DFT results

Q: What does BEEF-vdW give for In2CN2O2 (P63/mmc, No. 194)?
A: The frequency of the lowest Γ-point optical mode (negative values denote imaginary frequencies) is 24.82 1/cm.

Q: What does GGA-PBEsol give for Nb2SN (P63/mmc, No. 194)?
A: The frequency of the lowest Γ-point optical mode (negative values denote imaginary frequencies) is 78.98 1/cm.

Q: What does GGA-PBEsol give for AlCo3W2 (P4/mmm, No. 123)?
A: The frequency of the lowest Γ-point optical mode (negative values denote imaginary frequencies) is 95.39 1/cm.

Task: estimate the MACE-MPA-0 (machine-learned potential) result for In2Ti3Ta3 (I4mm, No. 107).
Answer: frequency of the lowest Γ-point optical mode (negative values denote imaginary frequencies) 74.25 1/cm

Task: estimate the EAM (force field) result for Pt2Ni3Co5 (Amm2, No. 38).
Answer: frequency of the lowest Γ-point optical mode (negative values denote imaginary frequencies) 48.60 1/cm

Task: estimate the PET-OMat-S+D3(BJ) (machine-learned potential) result for C26H10N4 (P-1, No. 2) (6 GPa).
Answer: frequency of the lowest Γ-point optical mode (negative values denote imaginary frequencies) 69.03 1/cm

Task: estimate the SOGGA result for CdFeIr2 (Fm-3m).
Answer: frequency of the lowest Γ-point optical mode (negative values denote imaginary frequencies) 138.0 1/cm

Q: What does rVV10 give for PbH3BrClF (Pnma, No. 62)?
A: The frequency of the lowest Γ-point optical mode (negative values denote imaginary frequencies) is 15.44 1/cm.

Task: estimate the r²SCAN result for ScIn2Ga2N5 (Imm2).
Answer: frequency of the lowest Γ-point optical mode (negative values denote imaginary frequencies) 78.11 1/cm

Task: estimate the rVV10 result for W4ZrSe10 (P-3m1, No. 164).
Answer: frequency of the lowest Γ-point optical mode (negative values denote imaginary frequencies) 13.81 1/cm

Task: estimate the PET-OMat-S (machine-learned potential) result for Ge3SeTe2 (Pmmn, No. 59).
Answer: frequency of the lowest Γ-point optical mode (negative values denote imaginary frequencies) -86.70 1/cm

Q: What does SevenNet-0 (machine-learned potential) give for CuKPb2S2F2 (P-4m2, No. 115)?
A: The frequency of the lowest Γ-point optical mode (negative values denote imaginary frequencies) is -168.0 1/cm.

Task: estimate the PET-OMat-S (machine-learned potential) result for MgCu3S3Te (P3m1).
Answer: frequency of the lowest Γ-point optical mode (negative values denote imaginary frequencies) 17.17 1/cm

Q: What does SevenNet-0+D3(BJ) (machine-learned potential) give for GaIn6ScN8 (P3m1, No. 156)?
A: The frequency of the lowest Γ-point optical mode (negative values denote imaginary frequencies) is 34.77 1/cm.

Task: estimate the MACE-MPA-0 (machine-learned potential) result for TaScN2O (Fmmm, No. 69).
Answer: frequency of the lowest Γ-point optical mode (negative values denote imaginary frequencies) -269.2 1/cm

Q: What does PET-OMat-S (machine-learned potential) give for Al2Fe3Ti (P4/mmm, No. 123)?
A: The frequency of the lowest Γ-point optical mode (negative values denote imaginary frequencies) is 149.0 1/cm.